1. Cs₂PbCd₂Te₄ (C2/m): r2SCAN shifted to the HSE06 gap+SOC refractive index at long wavelengths 2.71, electronic permittivity 7.33, refractive index at 589 nm 3.22, birefringence at long wavelengths 0.129, birefringence at 589 nm 0.236, onset of direct absorption at 1 per μm 1.89 eV
2. Rb₂WBr₄F₂ (C2/m): r2SCAN+U+rVV10 shifted to the HSE06 gap refractive index at long wavelengths 1.88, electronic permittivity 3.54, refractive index at 589 nm 1.95, birefringence at long wavelengths 0.213, birefringence at 589 nm 0.274, onset of direct absorption at 1 per μm 2.68 eV
3. K₂CaH₃F (Immm): r2SCAN shifted to the HSE06 gap refractive index at long wavelengths 1.57, electronic permittivity 2.46, refractive index at 589 nm 1.60, birefringence at long wavelengths 0.020, birefringence at 589 nm 0.028, Abbe number 23
4. CrTeCl (P3m1): r2SCAN+rVV10 shifted to the HSE06 gap refractive index at long wavelengths 2.83, electronic permittivity 8.01, refractive index at 589 nm 3.56, birefringence at long wavelengths 0.371, birefringence at 589 nm 0.660, onset of direct absorption at 1 per μm 2.20 eV
5. CuV₃(PO₄)₄ (Pm): r2SCAN+U shifted to the HSE06 gap refractive index at long wavelengths 1.98, electronic permittivity 3.91, refractive index at 589 nm 1.75, birefringence at long wavelengths 0.146, birefringence at 589 nm 0.222, onset of direct absorption at 1 per μm 1.80 eV
6. La4N2S3 (Pnnm): r2SCAN shifted to the HSE06 gap refractive index at long wavelengths 2.48, electronic permittivity 6.15, refractive index at 589 nm 2.65, birefringence at long wavelengths 0.035, birefringence at 589 nm 0.044, onset of direct absorption at 1 per μm 2.62 eV
7. K₂FeP₂O₆ (C2/m): r2SCAN+U shifted to the HSE06 gap refractive index at long wavelengths 1.71, electronic permittivity 2.92, refractive index at 589 nm 1.73, birefringence at long wavelengths 0.008, birefringence at 589 nm 0.006, Abbe number 50
8. Tl4UO2(CO3)3 (C2/c): r2SCAN shifted to the HSE06 gap refractive index at long wavelengths 1.90, electronic permittivity 3.59, refractive index at 589 nm 1.94, birefringence at long wavelengths 0.096, birefringence at 589 nm 0.113, Abbe number 28
9. Li₂CuRuF₈ (Cmmm): r2SCAN shifted to the HSE06 gap refractive index at long wavelengths 1.65, electronic permittivity 2.73, refractive index at 589 nm 1.70, birefringence at long wavelengths 0.164, birefringence at 589 nm 0.222, Abbe number 16
10. Cu₂(NO₃)₄·5H₂O (C2/c): r2SCAN+rVV10 shifted to the HSE06 gap refractive index at long wavelengths 1.62, electronic permittivity 2.61, refractive index at 589 nm 1.63, birefringence at long wavelengths 0.276, birefringence at 589 nm 0.293, Abbe number 47
11. La₂AgPdO₆ (P1̄): r2SCAN shifted to the HSE06 gap refractive index at long wavelengths 2.86, electronic permittivity 8.18, refractive index at 589 nm 3.34, birefringence at long wavelengths 0.324, birefringence at 589 nm 1.016, onset of direct absorption at 1 per μm 1.40 eV
12. Ca₂AlO₃F (P4/nmm): r2SCAN shifted to the HSE06 gap refractive index at long wavelengths 1.72, electronic permittivity 2.96, refractive index at 589 nm 1.74, birefringence at long wavelengths 0.027, birefringence at 589 nm 0.027, Abbe number 58
13. C4H4BaO6 (P212121): r2SCAN+rVV10 shifted to the HSE06 gap refractive index at long wavelengths 1.66, electronic permittivity 2.75, refractive index at 589 nm 1.67, birefringence at long wavelengths 0.063, birefringence at 589 nm 0.067, Abbe number 62
14. C₂H₆TeI₂ (C2/c): r2SCAN+rVV10 shifted to the HSE06 gap refractive index at long wavelengths 2.32, electronic permittivity 5.39, refractive index at 589 nm 2.94, birefringence at long wavelengths 1.156, birefringence at 589 nm 2.359, onset of direct absorption at 1 per μm 2.34 eV
15. TlV(SO4)2 (R-3): r2SCAN+U shifted to the HSE06 gap refractive index at long wavelengths 1.75, electronic permittivity 3.07, refractive index at 589 nm 1.78, birefringence at long wavelengths 0.008, birefringence at 589 nm 0.010, Abbe number 38
16. Ba₃Sb₂ (I4̄2d): r2SCAN+rVV10 shifted to the HSE06 gap refractive index at long wavelengths 3.11, electronic permittivity 9.68, refractive index at 589 nm 3.99, birefringence at long wavelengths 0.187, birefringence at 589 nm 0.025, onset of direct absorption at 1 per μm 0.77 eV